Computed values

At the r2SCAN+U+rVV10 level, trigonal CoF2O6S2 (P-3) shows a S–O nearest-neighbor distance of 1.45 Å, a S–F nearest-neighbor distance of 1.56 Å and a Co–O nearest-neighbor distance of 2.08 Å.